Computed values

- Sr2TaNbO7 [Cm]: DFT (r2SCAN) hole mass (harmonic mean over directions) 1.921 m_e, highest zone-centre vibration of the computed cell 878.8 cm⁻¹, energy of mixing from Sr2Nb2O7 and Sr2Ta2O7 in the C2/m structure 0.241 meV/atom
- Ga3Al3Te2SeS3 [P31m]: DFT (LDA) bulk modulus 30 GPa
- ScRhPd2 [P4/mmm]: DFT (LDA) formation energy -0.7 eV/atom
- Ir2RhP3I5Cl [Cm]: vdW-DF-cx (remark: doubtful: it includes the strain energy of another functional's geometry) energy of mixing from Rh3P3I5Cl and Ir3P3I5Cl in the P31m structure -1.657 meV/atom
- fcc copper: DFT (PBEsol) electron-phonon coupling constant λ 0.120, electrons' mean free path at 300 K 40.95 nm [lab value: electron–phonon coupling constant 0.13 (tunnelling)]
- Ba3CuN2O [P4/mmm]: DFT (r2SCAN) lowest optical phonon at the zone centre (negative if imaginary) 62.55 cm⁻¹
- Cr4Mg [I4/m]: MACE-MPA-0 (machine-learned potential) shear modulus (Hill average) 60.28 GPa, Young's modulus (Hill average) 155.9 GPa, elastic constant C11 195.9 GPa, elastic constant C12 81.55 GPa, elastic constant C13 78.94 GPa, elastic constant C33 270.1 GPa
- Zn3TeN4 [I-42m]: HISS calculated band gap 2.6 eV